PET-MAD-S 1.6 (machine-learned potential) gives Au4ZnCd3 [R-3m] (remark: doubtful: it relaxed to a cell whose proportions differ from the given one's by over 8%) a ΔE_mix vs. R-3m AuCd and R-3m AuZn of 22.80 meV per atom.